MgLaSi2 (I4_1/amd) by r²SCAN → plasma energy ħω_p 3.1 eV, Fermi velocity vF (rms) 0.63 ×10⁶ m/s, electronic density of states N(EF) for both spin directions 0.20 per eV per atom, electron–phonon coupling constant λ 0.25, electron-phonon coupling parameter for transport 0.25, λtr-weighted median phonon energy 21 meV
Ag2SiS3 (Cmc21), electrons by HSE06 + spin-orbit coupling → S (600 K, doping 1e+18 cm⁻³) -410 μV K⁻¹, S (600 K, doping 1e+19 cm⁻³) -220 μV K⁻¹, S (600 K, doping 1e+20 cm⁻³) -76 μV K⁻¹